[ωB97M-V//r²SCAN+rVV10] N2 on fully dehydroxylated α-quartz SiO2(0001), closed by siloxane bridges, associative (non-dissociative) adsorption at 0.70 nm⁻² (remark: not checked against measurements): E_slab+ads − E_slab − E_ads,free = -0.12 eV